Simulation summary

- LiSiBO4 [I-4]: HSE06 calculated Eg 8.62 eV